First-principles data

rev-vdW-DF2 predicts that CH₂CCHC(ads) on Ir(111) has a closest C(ads)–Ir(surf) contact of 1.97 Å, a d_max(C-C) within the adsorbate of 1.47 Å and a r(C–H) within the adsorbate of 1.10 Å.